At the PBE0-D3(BJ)//ωB97X-D3(BJ) level, the protolytic elimination of HCl from WH3Cl2 + H2 to form WH4Cl in the gas phase (remark: the same calculation in ωB97M-V missed its lab check on transition metals' reaction enthalpies; strong spin-orbit coupling is left out) shows a heat of reaction ΔH at 298 K of 139.9 kJ mol⁻¹.
At the PW6B95-D3(BJ)//ωB97X-D3(BJ) level, the vapor-phase ligand metathesis of Ti(CH3)Cl3 with Zn(C2H5)2 giving Ti(C2H5)Cl3 and Zn(C2H5)(CH3) (remark: not checked against measurements) shows a heat of reaction ΔH at 298 K of -17.6 kJ mol⁻¹.
At the PBE0-D3(BJ)//ωB97X-D3(BJ) level, the protolytic elimination of HCl from InCl2F + HF to form InClF2 in the gas phase shows a heat of reaction ΔH at 298 K of 61.1 kJ mol⁻¹.
At the PW6B95-D3(BJ)//ωB97X-D3(BJ) level, the gas-phase abstraction Ir(acac)3 + OH → Ir(CH3C(O)CHC(CH2)O)(acac)2 + H2O (acac: acetylacetonate) (remark: the same calculation in ωB97M-V missed its lab check on transition metals' reaction enthalpies) shows a heat of reaction ΔH at 298 K of -100.4 kJ mol⁻¹.
At the CCSD(T)//ωB97X-D3(BJ) level, the bimolecular gas-phase abstraction step SiCl3 + YCl3 → SiCl4 + YCl2 (remark: the same calculation in ωB97M-V missed its lab check on transition metals' reaction enthalpies) shows a heat of reaction ΔH at 298 K of 58.3 kJ mol⁻¹.
According to ωB97M-V//ωB97X-D3(BJ), the gas-phase silylation TaCp(CO)4 + SiH4 → Ta(SiH3)(CO)4 + CpH (remark: not checked against measurements; an atom bridges the metal and another atom in the product) has a heat of reaction ΔH at 298 K of 289.4 kJ mol⁻¹, a Gibbs free energy of reaction at 100 °C and 1 bar of 274.0 kJ mol⁻¹, a Gibbs free energy of reaction at 200 °C and 1 bar of 269.5 kJ mol⁻¹, a Gibbs free energy of reaction at 300 °C and 1 bar of 264.9 kJ mol⁻¹ and a Gibbs free energy of reaction at 400 °C and 1 bar of 260.3 kJ mol⁻¹.
At the PBE0-D3(BJ)//ωB97X-D3(BJ) level, the protolytic elimination of HI from TiF2I2 + HF to form TiF3I in the gas phase (remark: the same calculation in ωB97M-V missed its lab check on transition metals' reaction enthalpies) shows a heat of reaction ΔH at 298 K of -32.0 kJ mol⁻¹.
According to CCSD(T)//ωB97X-D3(BJ), the protolytic elimination of CH4 from Sn(CH3)(NH2)3 + NH3 to form Sn(NH2)4 in the gas phase has a heat of reaction ΔH at 298 K of -23.9 kJ mol⁻¹.
According to ωB97M-V//ωB97X-D3(BJ), the gas-phase oxidative addition of GeH4 to Mo(CO)5 to form MoH(GeH3)(CO)5 (remark: this method missed its lab check on transition metals' reaction enthalpies; a species has a lower, rearranged form) has a heat of reaction ΔH at 298 K of -46.3 kJ mol⁻¹, a Gibbs free energy of reaction at 100 °C and 1 bar of 3.0 kJ mol⁻¹, a Gibbs free energy of reaction at 200 °C and 1 bar of 16.6 kJ mol⁻¹, a Gibbs free energy of reaction at 300 °C and 1 bar of 30.1 kJ mol⁻¹ and a Gibbs free energy of reaction at 400 °C and 1 bar of 43.3 kJ mol⁻¹.
At the PW6B95-D3(BJ)//ωB97X-D3(BJ) level, the vapor-phase ligand metathesis of NbH3F2 with AlH3 giving NbH4F and AlH2F (remark: not checked against measurements) shows a heat of reaction ΔH at 298 K of 42.3 kJ mol⁻¹.
At the PBE0-D3(BJ)//ωB97X-D3(BJ) level, the protolytic elimination of HF from RuO(NH2)F3 + NH3 to form RuO(NH2)2F2 in the gas phase (remark: the same calculation in ωB97M-V missed its lab check on transition metals' reaction enthalpies) shows a heat of reaction ΔH at 298 K of -40.0 kJ mol⁻¹.
According to CCSD(T)//ωB97X-D3(BJ), the vapor-phase ligand metathesis of WO2Cl2 with SiH2I2 giving WO2ClI and SiH2ClI (remark: not checked against measurements) has a heat of reaction ΔH at 298 K of -12.2 kJ mol⁻¹.
At the ωB97M-V//ωB97X-D3(BJ) level, the Sc(N(CH3)2)2(SiH3) + HN(CH3)2 product channel of the gas-phase Sc(N(CH3)2)3 + SiH4 reaction (remark: not checked against measurements) shows a heat of reaction ΔH at 298 K of 92.7 kJ mol⁻¹, a Gibbs free energy of reaction at 100 °C and 1 bar of 76.4 kJ mol⁻¹, a Gibbs free energy of reaction at 200 °C and 1 bar of 72.0 kJ mol⁻¹, a Gibbs free energy of reaction at 300 °C and 1 bar of 67.6 kJ mol⁻¹ and a Gibbs free energy of reaction at 400 °C and 1 bar of 63.2 kJ mol⁻¹.
According to PW6B95-D3(BJ)//ωB97X-D3(BJ), the protolytic elimination of H2 from GeH2F2 + HF to form GeHF3 in the gas phase has a heat of reaction ΔH at 298 K of -58.4 kJ mol⁻¹.
At the PBE0-D3(BJ)//ωB97X-D3(BJ) level, the vapor-phase ligand metathesis of Ni(CH2CHCH2)2 with Ga(CH3)3 giving Ni(CH2CHCH2)(CH3) and Ga(CH2CHCH2)(CH3)2 (remark: not checked against measurements) shows a heat of reaction ΔH at 298 K of 148.1 kJ mol⁻¹.
According to ωB97M-V//ωB97X-D3(BJ), the gas-phase protolysis Ru(C2H5)Cp(CO)2 + HBr → Ru(C2H5)Br(CO)2 + CpH (remark: this method missed its lab check on transition metals' reaction enthalpies) has a heat of reaction ΔH at 298 K of 88.9 kJ mol⁻¹, a Gibbs free energy of reaction at 100 °C and 1 bar of 73.6 kJ mol⁻¹, a Gibbs free energy of reaction at 200 °C and 1 bar of 69.5 kJ mol⁻¹, a Gibbs free energy of reaction at 300 °C and 1 bar of 65.6 kJ mol⁻¹ and a Gibbs free energy of reaction at 400 °C and 1 bar of 61.7 kJ mol⁻¹.
At the r²SCAN-D4//ωB97X-D3(BJ) level, the gas-phase protonolysis CpIn + N2H4 → In(NH2NH) + CpH shows a heat of reaction ΔH at 298 K of 111.3 kJ mol⁻¹.
According to ωB97M-V//ωB97X-D3(BJ), the protolytic elimination of HI from TaI5 + HBr to form TaBrI4 in the gas phase (remark: this method missed its lab check on transition metals' reaction enthalpies) has a heat of reaction ΔH at 298 K of -16.6 kJ mol⁻¹, a Gibbs free energy of reaction at 100 °C and 1 bar of -19.6 kJ mol⁻¹, a Gibbs free energy of reaction at 200 °C and 1 bar of -20.5 kJ mol⁻¹, a Gibbs free energy of reaction at 300 °C and 1 bar of -21.5 kJ mol⁻¹ and a Gibbs free energy of reaction at 400 °C and 1 bar of -22.5 kJ mol⁻¹.
At the PW6B95-D3(BJ)//ωB97X-D3(BJ) level, the gas-phase protolysis MoCl3F2 + HF → MoCl2F3 + HCl (remark: the same calculation in ωB97M-V missed its lab check on transition metals' reaction enthalpies) shows a heat of reaction ΔH at 298 K of 0.4 kJ mol⁻¹.
At the PW6B95-D3(BJ)//ωB97X-D3(BJ) level, the protolytic elimination of HF from TiF4 + CH3SH to form Ti(CH3S)F3 in the gas phase (remark: the same calculation in ωB97M-V missed its lab check on transition metals' reaction enthalpies) shows a heat of reaction ΔH at 298 K of 74.8 kJ mol⁻¹.
According to PW6B95-D3(BJ)//ωB97X-D3(BJ), the gas-phase protolysis MoCp2Cl2 + HCOOH → Mo(HCOO)Cp2Cl + HCl (remark: the same calculation in ωB97M-V missed its lab check on transition metals' reaction enthalpies) has a heat of reaction ΔH at 298 K of 24.9 kJ mol⁻¹.
At the ωB97M-V//ωB97X-D3(BJ) level, the gas-phase ligand exchange Nb((CH3)3CN)(N(CH3)2)3 + SiH(CH3)3 → NbH((CH3)3CN)(N(CH3)2)2 + Si(CH3)3(N(CH3)2) (remark: not checked against measurements) shows a heat of reaction ΔH at 298 K of 26.0 kJ mol⁻¹, a Gibbs free energy of reaction at 100 °C and 1 bar of 13.4 kJ mol⁻¹, a Gibbs free energy of reaction at 200 °C and 1 bar of 10.0 kJ mol⁻¹, a Gibbs free energy of reaction at 300 °C and 1 bar of 6.6 kJ mol⁻¹ and a Gibbs free energy of reaction at 400 °C and 1 bar of 3.1 kJ mol⁻¹.
At the ωB97M-V//ωB97X-D3(BJ) level, the vapor-phase ligand metathesis of PtCl2(CO)2 with SiF4 giving PtClF(CO)2 and SiClF3 (remark: not checked against measurements) shows a heat of reaction ΔH at 298 K of 119.4 kJ mol⁻¹, a Gibbs free energy of reaction at 100 °C and 1 bar of 112.0 kJ mol⁻¹, a Gibbs free energy of reaction at 200 °C and 1 bar of 109.9 kJ mol⁻¹, a Gibbs free energy of reaction at 300 °C and 1 bar of 107.7 kJ mol⁻¹ and a Gibbs free energy of reaction at 400 °C and 1 bar of 105.4 kJ mol⁻¹.
According to PBE0-D3(BJ)//ωB97X-D3(BJ), the gas-phase reaction MoH2Cp2 + Si(NH2)(OSiH3)3 → MoH(NHSi(OSiH3)3)Cp2 + H2 (second reactant: a molecular model of an amino group on oxide; surface modeled: silicon oxynitride) (remark: not checked against measurements) has a heat of reaction ΔH at 298 K of 25.0 kJ mol⁻¹.
According to PBE0-D3(BJ)//ωB97X-D3(BJ), the gas-phase abstraction pathway from SiCl(CH3)3 + Cl to SiCl(CH2)(CH3)2 + HCl has a heat of reaction ΔH at 298 K of -9.5 kJ mol⁻¹.
According to PBE0-D3(BJ)//ωB97X-D3(BJ), the gas-phase ligand exchange AlHF2 + SiH4 → AlH2F + SiH3F (remark: not checked against measurements) has a heat of reaction ΔH at 298 K of 62.5 kJ mol⁻¹.
According to PBE0-D3(BJ)//ωB97X-D3(BJ), the vapor-phase ligand metathesis of In(CH3)3 with SnCl4 giving In(CH3)2Cl and Sn(CH3)Cl3 (remark: not checked against measurements) has a heat of reaction ΔH at 298 K of -97.0 kJ mol⁻¹.
According to PW6B95-D3(BJ)//ωB97X-D3(BJ), the vapor-phase ligand metathesis of TaH3I2 with SiH4 giving TaH4I and SiH3I (remark: not checked against measurements) has a heat of reaction ΔH at 298 K of 119.5 kJ mol⁻¹.
According to PBE0-D3(BJ)//ωB97X-D3(BJ), the gas-phase silylation TaH3Cp2 + Si2H6 → TaH2(SiH3)Cp2 + SiH4 (remark: not checked against measurements) has a heat of reaction ΔH at 298 K of -40.0 kJ mol⁻¹.
According to PW6B95-D3(BJ)//ωB97X-D3(BJ), the gas-phase protolysis SiCl(CH3)3 + CH3C(O)OH → Si(CH3)3(OC(CH3)(O)) + HCl has a heat of reaction ΔH at 298 K of 7.7 kJ mol⁻¹.
At the CCSD(T)//ωB97X-D3(BJ) level, the protolytic elimination of HF from SiF4 + H2O2 to form SiF3OOH in the gas phase shows a heat of reaction ΔH at 298 K of 52.1 kJ mol⁻¹.
At the r²SCAN-D4//ωB97X-D3(BJ) level, the protolytic elimination of HF from PtF6 + H2O2 to form Pt(OOH)F5 in the gas phase (remark: the same calculation in ωB97M-V missed its lab check on transition metals' reaction enthalpies; a species has a lower, rearranged form; strong spin-orbit coupling is left out) shows a heat of reaction ΔH at 298 K of -139.2 kJ mol⁻¹.